First-principles data

ZrNb₆Sn₆ (space group P6/mmm, hexagonal) | r²SCAN | number of 5p electrons per tin atom in filled states 2.7 | occupied Sn 5p band centre relative to E_F -3.07 eV
La2Cu4ZnGe3 (space group P-4m2) | r²SCAN | number of 5d electrons per lanthanum atom in filled states 2.4 | occupied La 5d band centre relative to E_F -2.48 eV | number of 4f electrons per lanthanum atom in filled states 0.2 | occupied La 4f band centre relative to E_F -1.86 eV | number of 3d electrons per copper atom in filled states 9.7 | occupied Cu 3d band centre relative to E_F -3.33 eV
Nb₄SnB₂P (space group P6̄m2, hexagonal) | r²SCAN | number of 4d electrons per niobium atom in filled states 4.2 | occupied Nb 4d band centre relative to E_F -2.98 eV | number of 5s electrons per tin atom in filled states 1.4 | occupied Sn 5s band centre relative to E_F -7.91 eV | number of 5p electrons per tin atom in filled states 2.6 | occupied Sn 5p band centre relative to E_F -3.39 eV
CaRhF₆ (space group R3̄, rhombohedral) | r²SCAN | number of 4d electrons per rhodium atom in filled states 6.6 | barycentre of the filled part of the Rh 4d band referenced to the valence band edge E_v -3.31 eV | number of 2p electrons per fluorine atom in filled states 5.6 | barycentre of the filled part of the F 2p band referenced to the valence band edge E_v -3.66 eV
Cr₂CoP₃ (space group Pm, monoclinic) | r²SCAN | number of 3d electrons per chromium atom in filled states 5.3 | occupied Cr 3d band centre relative to E_F -2.50 eV | number of 3d electrons per cobalt atom in filled states 7.9 | occupied Co 3d band centre relative to E_F -2.39 eV | number of 3p electrons per phosphorus atom in filled states 3.6 | occupied P 3p band centre relative to E_F -4.69 eV
In₂UI₈ (space group C2/m, monoclinic) | r2SCAN+rVV10 | number of 5s electrons per indium atom in filled states 1.1 | barycentre of the filled part of the In 5s band referenced to the valence band edge E_v -5.26 eV | number of 5p electrons per indium atom in filled states 1.6 | number of 6d electrons per uranium atom in filled states 2.3 | number of 5f electrons per uranium atom in filled states 2.9 | barycentre of the filled part of the U 5f band referenced to the valence band edge E_v -0.48 eV
Cs2B2S3O13 (space group P21/c) | r²SCAN | number of 2p electrons per oxygen atom in filled states 4.9 | barycentre of the filled part of the O 2p band referenced to the valence band edge E_v -2.81 eV
Zn2FeTeO6 (space group P1) | r2SCAN+U | number of 5p electrons per tellurium atom in filled states 1.2 | barycentre of the filled part of the Te 5p band referenced to the valence band edge E_v -7.18 eV | number of 2p electrons per oxygen atom in filled states 5.2 | barycentre of the filled part of the O 2p band referenced to the valence band edge E_v -4.32 eV
Mn₅Al₂SiB₂ (space group P4/mbm, tetragonal) | r²SCAN | number of 2p electrons per boron atom in filled states 2.7 | occupied B 2p band centre relative to E_F -4.53 eV
TiTeSe (space group P3m1, trigonal) | r2SCAN+rVV10 | number of 4p electrons per selenium atom in filled states 4.5 | occupied Se 4p band centre relative to E_F -3.44 eV
LaRuSn (space group Pnma) | r²SCAN | number of 5s electrons per tin atom in filled states 1.3 | occupied Sn 5s band centre relative to E_F -7.70 eV | number of 5p electrons per tin atom in filled states 2.6 | occupied Sn 5p band centre relative to E_F -2.71 eV
ScIn2F6 (space group P-1) | r²SCAN | number of 3d electrons per scandium atom in filled states 1.0 | occupied Sc 3d band centre relative to E_F -6.04 eV | number of 5s electrons per indium atom in filled states 1.1 | occupied In 5s band centre relative to E_F -4.32 eV | number of 5p electrons per indium atom in filled states 0.9 | occupied In 5p band centre relative to E_F -4.20 eV
Ba₈RhPd₂Ag (space group P2/m, monoclinic) | r²SCAN | number of 4d electrons per silver atom in filled states 9.9 | occupied Ag 4d band centre relative to E_F -5.18 eV
Ga₃AlP₄ (space group P4̄3m, cubic) | r²SCAN | number of 4s electrons per gallium atom in filled states 1.0 | barycentre of the filled part of the Ga 4s band referenced to the valence band edge E_v -7.07 eV | number of 4p electrons per gallium atom in filled states 1.9 | number of 3p electrons per aluminum atom in filled states 1.7 | number of 3p electrons per phosphorus atom in filled states 3.8 | barycentre of the filled part of the P 3p band referenced to the valence band edge E_v -2.88 eV
CaMgMnO₄F (space group C2/c, monoclinic) | r2SCAN+U | number of 3d electrons per manganese atom in filled states 4.8 | barycentre of the filled part of the Mn 3d band referenced to the valence band edge E_v -4.30 eV | number of 2p electrons per oxygen atom in filled states 5.0 | barycentre of the filled part of the O 2p band referenced to the valence band edge E_v -2.89 eV | number of 2p electrons per fluorine atom in filled states 5.8 | barycentre of the filled part of the F 2p band referenced to the valence band edge E_v -4.37 eV
Ba₄Mn₃ThO₁₂ (space group R3̄m, rhombohedral) | r2SCAN+U | number of 5f electrons per thorium atom in filled states 0.8 | barycentre of the filled part of the Th 5f band referenced to the valence band edge E_v -1.67 eV | number of 2p electrons per oxygen atom in filled states 5.0 | barycentre of the filled part of the O 2p band referenced to the valence band edge E_v -1.94 eV
GdMo₁₆O₄₄ (space group P1, triclinic) | r2SCAN+U | number of 5d electrons per gadolinium atom in filled states 1.0 | barycentre of the filled part of the Gd 5d band referenced to the valence band edge E_v -5.14 eV | number of 4f electrons per gadolinium atom in filled states 7.0 | barycentre of the filled part of the Gd 4f band referenced to the valence band edge E_v -4.49 eV | number of 4d electrons per molybdenum atom in filled states 3.5 | barycentre of the filled part of the Mo 4d band referenced to the valence band edge E_v -5.53 eV
Ba2AsAt (space group R-3m) | r2SCAN+rVV10 | number of 6p electrons per astatine atom in filled states 5.7 | barycentre of the filled part of the At 6p band referenced to the valence band edge E_v -3.13 eV
Zr₃Fe₂Ir (space group P4/mmm, tetragonal) | r²SCAN | number of 4d electrons per zirconium atom in filled states 3.1 | occupied Zr 4d band centre relative to E_F -2.44 eV | number of 3d electrons per iron atom in filled states 6.9 | occupied Fe 3d band centre relative to E_F -1.68 eV | number of 5d electrons per iridium atom in filled states 8.0 | occupied Ir 5d band centre relative to E_F -3.44 eV
La₂CuPuS₅ (space group Cmc2₁, orthorhombic) | r²SCAN | number of 5d electrons per lanthanum atom in filled states 1.7 | number of 4f electrons per lanthanum atom in filled states 0.2 | occupied La 4f band centre relative to E_F -2.39 eV | number of 3d electrons per copper atom in filled states 9.7 | occupied Cu 3d band centre relative to E_F -2.31 eV | number of 6d electrons per plutonium atom in filled states 2.1
SrMg₃Au (space group P2₁/m, monoclinic) | r²SCAN | number of 5d electrons per gold atom in filled states 9.8 | occupied Au 5d band centre relative to E_F -4.97 eV
Pu₂Pt₃Si₅ (space group Ibam, orthorhombic) | r²SCAN | number of 3p electrons per silicon atom in filled states 2.7 | occupied Si 3p band centre relative to E_F -4.37 eV
Cs₃AtO₄ (space group Imm2, orthorhombic) | r2SCAN+rVV10 | number of 5p electrons per cesium atom in filled states 5.9 | barycentre of the filled part of the Cs 5p band referenced to the valence band edge E_v -7.85 eV | number of 6p electrons per astatine atom in filled states 2.2 | barycentre of the filled part of the At 6p band referenced to the valence band edge E_v -4.90 eV | number of 2p electrons per oxygen atom in filled states 5.0 | barycentre of the filled part of the O 2p band referenced to the valence band edge E_v -1.94 eV
Pd2ZrGa (space group Pmmn) | r²SCAN | number of 4d electrons per palladium atom in filled states 9.2 | occupied Pd 4d band centre relative to E_F -3.72 eV | number of 4d electrons per zirconium atom in filled states 2.9 | occupied Zr 4d band centre relative to E_F -2.85 eV | number of 4s electrons per gallium atom in filled states 1.2 | occupied Ga 4s band centre relative to E_F -6.99 eV
Sr₂IrPd₃Sn₄ (space group P4̄m2, tetragonal) | r²SCAN | number of 5p electrons per tin atom in filled states 2.9 | occupied Sn 5p band centre relative to E_F -2.98 eV
Y₄Cu₃Sb₈ (space group I4̄2m, tetragonal) | r²SCAN | number of 5p electrons per antimony atom in filled states 3.6 | occupied Sb 5p band centre relative to E_F -3.07 eV
dittmarite-type NH₄CoPO₄·H₂O | r2SCAN+U+rVV10 | number of 2p electrons per nitrogen atom in filled states 4.2 | barycentre of the filled part of the N 2p band referenced to the valence band edge E_v -8.15 eV | number of 1s electrons per hydrogen atom in filled states 0.4 | barycentre of the filled part of the H 1s band referenced to the valence band edge E_v -8.36 eV | number of 3d electrons per cobalt atom in filled states 7.2 | barycentre of the filled part of the Co 3d band referenced to the valence band edge E_v -2.52 eV
Sr₅Rh₂Ag₂ (space group Cmce, orthorhombic) | r²SCAN | number of 4d electrons per rhodium atom in filled states 9.0 | occupied Rh 4d band centre relative to E_F -1.45 eV | number of 4d electrons per silver atom in filled states 9.9 | occupied Ag 4d band centre relative to E_F -4.98 eV
CaAuIn (space group P6̄2m, hexagonal) | r²SCAN | number of 5d electrons per gold atom in filled states 9.7 | occupied Au 5d band centre relative to E_F -4.95 eV | number of 5s electrons per indium atom in filled states 1.5 | occupied In 5s band centre relative to E_F -5.48 eV | number of 5p electrons per indium atom in filled states 2.6 | occupied In 5p band centre relative to E_F -2.55 eV
Pb₃P₄O₁₃ (space group P1̄, triclinic) | r²SCAN | number of 2p electrons per oxygen atom in filled states 5.0 | barycentre of the filled part of the O 2p band referenced to the valence band edge E_v -3.12 eV
U2PH2Se (space group P-3m1) | r²SCAN | number of 6d electrons per uranium atom in filled states 2.4 | number of 5f electrons per uranium atom in filled states 3.0 | occupied U 5f band centre relative to E_F -0.90 eV | number of 3p electrons per phosphorus atom in filled states 3.5 | occupied P 3p band centre relative to E_F -2.75 eV | number of 1s electrons per hydrogen atom in filled states 1.0
Zr₂MnGa (space group P4/mmm, tetragonal) | r²SCAN | number of 4d electrons per zirconium atom in filled states 3.2 | occupied Zr 4d band centre relative to E_F -1.71 eV | number of 3d electrons per manganese atom in filled states 5.5 | occupied Mn 3d band centre relative to E_F -2.68 eV | number of 4s electrons per gallium atom in filled states 1.1 | occupied Ga 4s band centre relative to E_F -6.70 eV